First-principles data

1. Na2LiO3 (space group Cm, No. 8): LDA (remark: doubtful: it includes the strain energy of another functional's geometry) formation energy referenced to the C2/m phases of LiO and NaO 37.51 meV per atom
2. Na5LiO6 (space group Cm, No. 8): r²SCAN (remark: doubtful: the cell and its end members may not have kept one structure) formation energy referenced to the C2/m phases of LiO and NaO 10.98 meV per atom